Computed values

r2SCAN gives Ba2SrCaAu [P4/mmm] a compression modulus of 18 GPa.
r2SCAN gives hexagonal Sc$_{4}$C$_{2}$BiSb [No. 187] a principal EFG component V$_{zz}$ at the Sb site of -36.6 ×10²¹ V/m², an asymmetry parameter of the electric field gradient at Sb of 0.00, a magnitude of the Sb quadrupole coupling constant of 481 MHz and a highest Sb NQR frequency of 144 MHz.
r2SCAN predicts that NiPu2HfS5 [Cmc21] has a net spin moment of 1.11 μB/atom.
r2SCAN predicts that orthorhombic V$_{5}$Ge [No. 65] has an electron occupation of the 3d subshell per vanadium atom of 4.0, an occupied V 3d band centre relative to E$_{F}$ of -1.46 eV, an electron occupation of the 4s subshell per germanium atom of 1.4, an occupied Ge 4s band centre relative to E$_{F}$ of -9.66 eV, an electron occupation of the 4p subshell per germanium atom of 3.3 and an occupied Ge 4p band centre relative to E$_{F}$ of -3.77 eV.
r²SCAN+rVV10 gives monoclinic TaSbS$_{4}$ [No. 10] a G-modulus of 21.6 GPa, a Young modulus of 53.7 GPa, a Poisson's coefficient ν of 0.24, a density ρ of 5.18 g/cm^3, a bulk modulus (K) of 26.3 GPa and an A$_{U}$ of 9.3.
r²SCAN+rVV10 gives orthorhombic BiPaCl$_{2}$F$_{6}$ [No. 59] a mean Bader charge on bismuth atoms of 2.02 e, a mean Bader charge on protactinium atoms of 3.30 e, a mean Bader charge on chlorine atoms of -0.57 e and a mean Bader charge on fluorine atoms of -0.70 e.
r²SCAN + SOC gives triclinic C$_{10}$H$_{10}$N$_{2}$S$_{6}$ [No. 2] a valence-band spin-splitting energy of 0.00 meV, a spin-splitting coefficient α$_{VB}$ of 0.00 eV Å, a SOC-induced conduction-band spin splitting of 0.00 meV and a linear spin-splitting coefficient of the conduction band of 0.00 eV Å.
r2SCAN gives Ti2CuSn [P4/mmm] an electron occupation of the 5p subshell per tin atom of 3.3 and an occupied Sn 5p band centre relative to E$_{F}$ of -3.50 eV.
r²SCAN+rVV10 gives tetragonal PrPdSb$_{2}$ [No. 129] a formation energy of -0.95 eV/atom.
r²SCAN+rVV10 predicts that triclinic NbS$_{2}$F$_{2}$ [No. 2] has a compression modulus of 42 GPa.
HSE06 predicts that BaBi2B4O10 [P21/c] has a computed direct band gap of 4.74 eV, a computed E$_{gap}$ with SO coupling of 4.29 eV and a computed minimum direct band gap with spin-orbit coupling of 4.33 eV.
r2SCAN predicts that Ba2EuRuO6 [C2/m] has a m*$_{DOS}$ (electrons) of 5.9 m0, a N$_{C}$ (300 K) of 3.6e+20 cm^-3, a CB1–CB2 separation within the CBM spin channel of 0.83 eV, a hole effective mass m$_{h}$* of 1.8 m0, a valence-band density-of-states effective mass of 1.6 m0 and a VB effective density of states at 300 K of 5.2e+19 cm^-3.